We ran DFT-r2SCAN on the L12 Al$_{3}$Sc Σ5 (210)[001] symmetric tilt boundary with W replacing Al (solute coverage 2.68 atoms/nm²) and found that its nearest-neighbor W-Al distance (shortest) is 2.70 Å, its nearest-neighbor W-Sc distance (shortest) is 2.92 Å and its additional expansion perpendicular to the boundary plane vs. the clean boundary is 0.00 Å.

When Cu impurity at the coincidence interface of (110)-oriented Mo and (0001)-oriented Ru (one solute atom per 1.05 nm², with Ru strained 3% and 0.9% to fit a 15:16 surface-cell match at 24.7° rotation) is calculated with DFT-r2SCAN (remark: not checked against measurements; an idealized interface, with no sites tried inside the Ru), the segregation energy at the most stable site, relative to a substitutional site in bulk Mo (negative = favorable segregation) is -0.63 eV.